Calculated properties

Ba3MgO4 in Pmmm; r2SCAN meta-GGA; volume: 18.5 Å3/atom
Ba3OS2 in P-3m1; r2SCAN meta-GGA; orientationally averaged effective hole mass (harmonic average): 0.706 m_0
In3MgBa2 in Cm, (001) biaxial strain, ε = -1.5%; HISS; theoretical E_gap: 0.00 eV
Al3PtTa2 in R-3m; DFT (PBEsol); bulk modulus B: 192 GPa
ordered Ba0.5Sr0.5Ta2O6 in P2/m; MACE-MPA-0 (machine-learned potential); formation energy per atom: -3.18 eV/atom
Sn5C3Ge2 in I-4m2; MGGAC; electronic DOS in a window of about ±0.2 eV centered on the Fermi energy: 0.079 states/eV per atom
YSF in Pnma; r2SCAN meta-GGA; crystallographic density Dx: 4.024 g/cm^3; mean nearest-neighbour (NN) spacing: 2.432 Å; a-axis lattice constant: 6.601 Å; b lattice parameter: 3.947 Å; c-axis lattice parameter: 8.868 Å; ⟨d⟩ from the Y site to its 3 NNs: 2.310 Å; vs experiment: YSF (hexagonal β, P63/mmc): density 3.93 g/cm³ (293 K, directly measured, not X-ray, direct density measurement)
AgPd2Sc in P4/mmm; r2SCAN meta-GGA; lowest q = 0 optical phonon frequency ν_opt (minus sign if imaginary): 124.8 1/cm; phonon-limited basal-plane resistivity at 300 K: 14.54 micro-ohm cm; phonon-limited resistivity along the c axis at 300 K: 15.37 micro-ohm cm; electron-phonon mass enhancement parameter λ: 0.087; electron mean free path at 300 K: 44.45 nm